DFT results

[r²SCAN] SrTiO3 [R-3]: compression modulus = 129 GPa; vs expt.: SrTiO3 (cubic perovskite, Pm-3m): bulk modulus 174 GPa (adiabatic)